Q: What does r2SCAN+rVV10 give for Zr4AsTe5 [C2/m, No. 12] (remark: another defect is cheaper)?
A: The formation energy of the most stable exchange antisite pair is 1.52 eV.

Q: What does DFT (r2SCAN) give for MnIr2Al4 [R-3m, No. 166]?
A: The formation energy of the most stable exchange antisite pair is 1.56 eV.

Task: estimate the DFT (r2SCAN) result for NiSnSe [P213] (remark: another defect is cheaper).
Answer: formation energy of the most stable exchange antisite pair 3.35 eV

Q: What does r2SCAN+U give for kagome-staircase Ni3V2O8 (elements: metals)?
A: The formation energy of the most stable exchange antisite pair is 3.30 eV.

Q: What does DFT (r2SCAN) give for Hf2Mn3Ir [R-3m, No. 166]?
A: The formation energy of the most stable exchange antisite pair is 0.48 eV.

Task: estimate the DFT (r2SCAN) result for FePd4 [P4/mmm, No. 123] (elements: metals).
Answer: formation energy of the most stable exchange antisite pair -0.05 eV

Task: estimate the DFT (r2SCAN) result for SrHfP2 [R-3m, No. 166].
Answer: formation energy of the most stable exchange antisite pair 2.34 eV

Q: What does r2SCAN+rVV10 give for Heusler Co2FeGe [Fm-3m]?
A: The formation energy of the most stable exchange antisite pair is 0.86 eV.